Formula  Case  Theory  dTS(Rh-O), breaking bond [angstrom]  ν‡ (magnitude of the imaginary frequency, fixed slab) [1/cm]  net charge on the adsorbate at the saddle point (Bader partitioning) [e]  Zero-point energy correction to the forward activation energy [eV]
reaction Rh(C2H4)2(acac)* → Rh(C2H4)2* + acac* on Rh(111) precovered with 10.2 O per nm²  1.57 nm² cell, acac: acetylacetonate  rev-vdW-DF2  2.52  57  0.86  -0.10